AgCuGeSe3 (Cc)
functional: HSE06
net magnetic moment μ: 0.00 μ_B/atom

chalcopyrite MgSnP2
functional: the study of doping limits (r²SCAN+rVV10, against HSE06's band edges)
p-type pinning energy relative to the VBM: 0.65 eV
n-type pinning energy below the CBM: 0.244 eV

Zn2Si2As3P (C2)
functional: HSE06+D3
net magnetic moment μ: 0.00 μ_B/atom

chalcopyrite AgInSe2 (I-42d)
functional: r²SCAN+rVV10
bulk modulus B: 54 GPa
lab value: bulk modulus = 42 GPa (chalcopyrite)

CdBe4Te5 (I-4m2)
functional: HSE06
calculated direct gap E_g^dir: 2.50 eV
bandgap calculated with spin–orbit coupling (SOC): 2.23 eV

Hg2CdZnS4 (I-42m)
functional: HSE06
calculated bandgap: 1.40 eV

LaMg3Ir (P2_1/m)
functional: r²SCAN+rVV10
calculated bandgap: 0.00 eV

CdAl4Sb4Te (Cm), ISPIN = 1
functional: r2SCAN
theoretical density: 4.54 g/cc
cohesive energy: 3.06 eV atom⁻¹